Calculated properties

crystal  space group  case  functional  remark  result
HZnOF  Pnma  +1.5% shear strain between [100] and [010]  HSE06  -  mean nearest-neighbor separation 1.460 Å; smallest first-neighbour distance of fluorine 1.883 Å; d_max from F to its first coordination shell 1.883 Å
molybdenum disilicide (MoSi2)  P4/mmm  using the MoAl2 cell parameters  r2SCAN+SOC  doubtful  average band velocity magnitude at EF 7.011 10⁵ m/s
Fe4Al3  I4/mmm  -  r²SCAN  without LO-TO splitting  ω_max(Γ) 372 cm-1
GeSi3  R3m  biaxial ε∥ = -0.8%, (0001) plane  LDA  -  elastic strain energy 1.710 meV per atom; average of the two in-plane principal stresses (tension taken as positive) -1.697 GPa